formula & space group & system & theory & cell volume per atom [Å³/atom] \\
\hline
L21 AlCo2Ti & - & +1% uniaxial strain along [110] & EAM (force field) & 13.8 \\
tetragonal GaScAg2Se4 & I-4 & - & WC & 25.6 \\
orthorhombic Al3Co5FeSi3 & Imm2 & - & PBEsol & 10.7 \\
tetragonal PdCo2Mn & P4mm & at 3 GPa & PBEsol & 12.1 \\